Calculated properties

We ran r2SCAN on CsF6HfTl [P312] and found that its per-atom electron population of the occupied Cs(5p) states is 6.0, its mean energy of the filled cesium 5p states measured from the valence band edge is -5.27 eV, its per-atom electron population of the occupied Tl(6s) states is 1.9, its mean energy of the filled thallium 6s states measured from the valence band edge is -1.44 eV, its per-atom electron population of the occupied Tl(6p) states is 0.3 and its mean energy of the filled thallium 6p states measured from the valence band edge is -2.69 eV.

We ran r2SCAN on Ag2LaMg2 [I4/mmm] and found that its imaginary part of the dielectric constant due to interband transitions at 0.5 eV is 76, its imaginary part of the dielectric constant due to interband transitions at 0.75 eV is 43, its imaginary part of the dielectric constant due to interband transitions at 1 eV is 29, its imaginary part of the dielectric constant due to interband transitions at 1.25 eV is 16, its imaginary part of the dielectric constant due to interband transitions at 1.5 eV is 15 and its imaginary part of the dielectric constant due to interband transitions at 2 eV is 11.

We ran r2SCAN on DyRhGe2 [Immm] and found that its ε′(633 nm) is 5.0 and its imaginary part of the dielectric function at 633 nm is 16.

We ran r2SCAN on Ba3Ga3Si [Imm2] and found that its stiffness coefficient c11 is 69.4 GPa, its stiffness coefficient c12 is 18.7 GPa, its stiffness coefficient c13 is 12.8 GPa, its stiffness coefficient c22 is 65.5 GPa, its stiffness coefficient c23 is 19.3 GPa and its stiffness coefficient c33 is 43.7 GPa.

When O2PdSr [Cmcm] is calculated with HSE06, the calculated lowest direct bandgap is 2.77 eV and the calculated electronic band gap Eg with SOC included is 2.40 eV.

When CuHfZr4 [P4/mmm] is calculated with r2SCAN, the calculated band gap Eg is 0.00 eV.

We ran r2SCAN+rVV10 on As4Se8Si [F-43m] and found that its average electron effective mass is 0.23 m0.

We ran r2SCAN+rVV10 on Ba2GaLaS5 [P-1] and found that its stiffness coefficient c11 is 58.2 GPa, its stiffness coefficient c12 is 27.8 GPa, its stiffness coefficient c13 is 24.8 GPa, its stiffness coefficient c22 is 84.1 GPa, its stiffness coefficient c23 is 26.6 GPa and its stiffness coefficient c33 is 66.0 GPa.

When O4Ra2Th [Pbam] is calculated with r2SCAN, the per-atom electron population of the occupied Th(6d) states is 1.5, the mean energy of the filled thorium 6d states measured from the valence band edge is -1.87 eV, the per-atom electron population of the occupied Th(5f) states is 0.7, the mean energy of the filled thorium 5f states measured from the valence band edge is -0.85 eV, the per-atom electron population of the occupied O(2p) states is 5.1 and the mean energy of the filled oxygen 2p states measured from the valence band edge is -1.17 eV.

When SnTe2Y3 [Immm] is calculated with r2SCAN+rVV10, the ρλ figure of merit along the worst transport axis is 28.4 ×10⁻¹⁶ Ω m².

When Y2AlGe2 [Immm] is calculated with r2SCAN (remark: metallic, and in good metals electrons carry most of the heat), the Pugh ratio (K/G) is 1.51, the speed of sound (longitudinal) is 5.41 km s⁻¹, the shear wave velocity is 3.21 km s⁻¹, the average sound velocity is 3.55 km s⁻¹, the θ_Debye is 381 K and the amorphous limit of the lattice thermal conductivity is 0.86 W/(m K).

When AlGePt5 [P4/mmm] is calculated with r2SCAN, the per-atom electron population of the occupied Ge(4p) states is 2.9 and the occupied Ge 4p band center relative to the Fermi level is -4.47 eV.